We ran rev-vdW-DF2//r2SCAN+rVV10 on the reaction O-[C6H15Si]* + Hf(NMe2)4 → O-Hf(NMe2)3* + [C6H15Si]NMe2 (Hf(NMe2)4 = tetrakis(dimethylamido)hafnium) at a full inhibitor layer of butyl(dimethylamino)dimethylsilane (bound by SiMe2(nBu)(NMe2) + H* → SiC6H15* + C2H7N; 2.5 per nm²), less one molecule per cell, on amorphous HfO2 surface with an OH density of 6.7 nm⁻² (surface cell area 1.19 nm²) (remark: not checked against measurements; one patch of a glass that a learned potential made; other bonds change too) and found that its ΔE, separated reactants → adsorbed products is 0.29 eV and its reaction energy including product desorption, relative to the separated reactants is -1.04 eV.
We ran optB88-vdW//r2SCAN+rVV10 on the reaction [C6H12BO2]* + HfCl4 → Cl* + [C6H12BO2]HfCl3* at a full inhibitor layer of pinacolborane (bound by HBpin → BC6H12O2* + ½ H2; 2.7 per nm²) on clean W(110) (surface cell area 1.48 nm²) (remark: not checked against measurements; the top may be a constrained point on the way into the layer) and found that its transition-state level, with the zero of energy at the separated reactants is 1.82 eV.
We ran transition-state theory on r2SCAN+rVV10 on the reaction O-H* + Ru(tmm)(CO)3 → O-Ru(CO)3(tmm·H)* (Ru(tmm)(CO)3 = tricarbonyl(trimethylenemethane)ruthenium) at a full inhibitor layer of phenylphosphonic acid (bound by PhPO3H2 + OH* → PC6H6O3* + H2O; 3.4 per nm²) on amorphous SiO2 surface with an OH density of 4.1 nm⁻² (surface cell area 1.45 nm², p = 10 Pa) (remark: not checked against measurements; a surface atom is drawn up, over an unknown barrier; from a constrained structure, not a true saddle; one patch of a glass that a learned potential made; the slab has a lower form; with estimated vibrations) and found that its log10 of the prefactor of the reaction from the adsorbed state in s⁻¹ at 250 °C is 11.9 and its log10[k(250 °C)/s⁻¹] for the adsorbed precursor state reacting is -34.8.
When the reaction C8H18O3P* + H2O → OctPO3H2 + OH* at a full inhibitor layer of octylphosphonic acid (bound by OctPO3H2 → PC8H18O3* + ½ H2; 5.7 per nm²) on bare Ru(0001) (1.57 nm² cell) is calculated with rev-vdW-DF2//r2SCAN+rVV10 (remark: r2SCAN+rVV10 missed its lab check on layers' densities and losses; a higher saddle may lie on the way; includes a rearrangement of the surface; other bonds change too), the barrier height measured from the adsorbed state is 3.38 eV.
When Mo(CO)6 adsorbed on a full inhibitor layer of thiophene (bound by thiophene → C4H3S* + ½ H2; 3.9 per nm²), less one molecule per cell, on bare TiN(100) (1.78 nm² cell) is calculated with optB88-vdW//r2SCAN+rVV10 (remark: not checked against measurements), the energy change on adsorption of the intact molecule (negative if bound) is -1.14 eV.
When the reaction Hf(MeCp)2Me2 → Hf(MeCp)Me2* + MeCp* (Hf(MeCp)2Me2 = dimethylbis(methylcyclopentadienyl)hafnium) on clean Cu(111) (surface cell area 1.48 nm²) is calculated with r2SCAN+rVV10 (remark: this method missed its lab check on barriers; the saddle may be that of another motion), the barrier height measured from the adsorbed state is 1.27 eV and the transition-state level, with the zero of energy at the separated reactants is 0.12 eV.